1. methylated amorphous SiO2 with 2.8 × 10¹⁴ Si-CH3/cm² and 1.4 × 10¹⁴ OH/cm² (SiOCH model), reaction [C4H10O3P]* + Ru(chd)(CO)3 → [C4H10O3P]Ru(chd)(CO)2* + CO (Ru(chd)(CO)3 = tricarbonyl(1,3-cyclohexadiene)ruthenium) at a full inhibitor layer of butylphosphonic acid (bound by BuPO3H2 + OH* → PC4H10O3* + H2O; 0.7 per nm²), 1.45 nm² cell, gas at 10 Pa: transition-state theory on optB88-vdW//r2SCAN+rVV10 (remark: not checked against measurements; an unconfirmed saddle; one patch of a glass that a learned potential made; the slab may have a lower form; with estimated vibrations) log10 of the net turnover frequency in s⁻¹ at 150 °C, neglecting competing reactions -21.3, log10 of the net turnover frequency in s⁻¹ at 250 °C, neglecting competing reactions -17.7, log10 of the net turnover frequency in s⁻¹ at 350 °C, neglecting competing reactions -15.3